Q: What does PET-MAD-S 1.6 (machine-learned potential) give for HfZr3CN3 (R3m) (+1.2% biaxial strain in the (0001) plane)?
A: The V/N is 12.5 Å³ per atom.

Task: estimate the DFT (LDA) result for a 2D sheet of TaMoSe3Te (+2% biaxial strain in its plane) (remark: doubtful).
Answer: E_vac − E_F 5.66 eV

Task: estimate the SevenNet-0 (machine-learned potential) result for C15 TiCo2 (+3% uniaxial strain along [001]).
Answer: ΔE vs. the undeformed cell 3.564 meV/atom and uniaxial stress σ (positive in tension) 3.070 GPa

Task: estimate the DFT-r2SCAN result for Hf11VO24 (Pmm2) (remark: doubtful: it includes the strain energy of another functional's geometry).
Answer: formation enthalpy -3.64 eV/atom